hydroxylated wz-ZnO(0001) (5.6 μ-OH nm⁻²), C atom (in C2H5Zn; bonded to 3 H and C) of reacted ZnEt2 (split into C2H5Zn (on O) and C2H5 (on Zn)), coverage 0.92 × 10¹⁴ cm⁻² / PBEsol ΔSCF on r2SCAN+rVV10 geometries (remark: its lab check passed, but had no case like this; the slab has an unscreened polarization field; the slab's own field lowers the top's lines by roughly 0.2 eV against the substrate's; other products may be lower) / C 1s binding energy (referenced to the vacuum level of the adsorbate-free surface, calibrated to one measured line): 288.18 eV